Task: estimate the DFT-LDA result for a substitutional Au impurity at the Co site in LaCo (R-3m) (1 out of 14) (remark: doubtful: it includes the strain energy of another functional's geometry).
Answer: substitution energy -0.42 eV

Task: estimate the DFT (r2SCAN) result for CoNi₂Al₄(0001) (R-3m) (film thickness 19.4 Å).
Answer: mean distance to the nearest neighbour 2.421 Å, distance between the film's outermost nuclei 17.74 Å and shortest distance between two atoms 2.400 Å

Q: What does DFT (PBEsol) give for SrNiAgGe (P4/nmm)?
A: The lowest optical phonon at the zone centre (negative if imaginary) is 35.25 cm⁻¹.

Q: What does DFT (PBEsol) give for a neutral In vacancy in YSc₂InN (P4/mmm) (vs. pure elements, 30 atoms/cell)?
A: The formation energy is 3.94 eV.

Task: estimate the hybrid DFT (HSE06) result for Bi substituting for Te in HfMoS2Te2 (P-6m2) (12.5% Bi).
Answer: density of states within about 0.4 eV of the Fermi level 0.346 states/eV per atom

Task: estimate the DFT (PBEsol) result for Sc₅GeSe₅ (C2/m).
Answer: formation energy -1.61 eV per atom

Task: estimate the BLYP result for Al substituting for Co in a sheet of CoPtSe4 (1 in 6) (remark: doubtful: it includes the strain energy of another functional's geometry).
Answer: substitution energy -1.93 eV

Task: estimate the PET-OMat-S+D3(BJ) (machine-learned potential) result for Re₂SSe₂Te (P-1).
Answer: volume 20.9 Å³ per atom